Crystal	Symmetry	Case	Theory	Remark	Result
MnPdTe4	C2/m	-	DFT (PBEsol)	-	unit cell dimension a 12.75 Å; b lattice parameter 3.887 Å; unit-cell parameter c 6.870 Å; mass density 7.745 g/cm³; average nearest-neighbor distance 2.633 Å; β angle of the conventional unit cell 122.2 degrees
Pd9Cu2Bi	P4/mmm	Pt substituting for Pd (site 2 of 4), 1 in 18	DFT (r2SCAN)	-	unit cell dimension a 3.973 Å; unit-cell parameter c 11.54 Å; doped-site bond distance d_avg, averaged over the 12 nearest neighbours 2.728 Å; lattice volume change on a per-atom basis 0.074 %
SrY3In2	Pmc2_1	(110) slab, film 4.7 angstroms in thickness	DFT (PBEsol)	-	average nearest-neighbor distance 3.099 Å; height difference between the highest and lowest nuclei in the film 3.475 Å; closest atom–atom distance 3.024 Å
Ca2RuAg3O6	C2/m	Cd-on-Ag substitution (3-fold site), sublattice concentration 1/9	DFT (r2SCAN)	not the ground state	net spin magnetization integrated over the cell 8 μB; maximum atom-resolved spin moment 1.725 μB
CuAg3In4Te8	R3m	-	DFT (PBEsol)	-	DOS near EF (about ±0.4 eV) 0.185 states/eV per atom; energy of mixing ΔE_mix (reference states: CuInTe2 and AgInTe2, both in space group R3m) 0.256 meV/atom
Zr2CoNiPd2Ge3	Amm2	-	PET-OMat-S (machine-learned potential)	-	bulk modulus B0 147 GPa
AuAg	P-6m2	Cd-on-Au substitution, 12.5% Cd-doped	rSCAN	-	DOS near EF (about ±0.4 eV) 0.262 states/eV per atom
InS	Pnnm	Ti-on-In substitution, 6.25% Ti-doped	DFT (PBEsol)	-	calculated HOMO-LUMO energy gap ΔEHL 0.000 eV
Sr2P2O7	C2/m	(110) slab, film 11.4 angstroms in thickness	r²SCAN+D3(BJ)-ATM	-	ionization potential (IP) 5.96 eV
Ba2CdWO6	I4/m	Sr substituting for Ba, 1 in 6	DFT (PBEsol)	-	calculated max. energy gap near EF 3.189 eV; calculated HOMO-LUMO energy gap ΔEHL 3.189 eV
Ca4MgSe5	R-3m	neutral Se vacancy (site 2 of 3), vs. pure elements, 40 atoms/cell	PET-OMAD-S (machine-learned potential)	-	energy of formation 4.47 eV
Ca2YGa6	P6/mmm	(10-10) slab, film 19.0 angstroms in thickness	hybrid DFT (HSE06)	-	DOS near EF (about ±0.2 eV) 0.389 states/eV per atom